Computed values

- Ti5CN4 (space group R-3m): r2SCAN electric field gradient Vzz at C 0.08 ×10²¹ V/m², EFG asymmetry parameter η at the C site 0.00
- DyLiO2 (space group Pnma): r2SCAN K0 130 GPa